DFT results

Mg4Zn3O7 (space group R-3m) (R-3m order with 29% unlike pairs) was studied in GGA-PBEsol, where its energy per atom referenced to the R3̄m-ordered phase with 43% unlike pairs equals 1.293 meV per atom. Within DFT-LDA, Sn₃Pb₄Se₇ (space group R3m) is found to have an energy per atom referenced to the R3̄m-ordered phase with 43% unlike pairs of -0.582 meV per atom.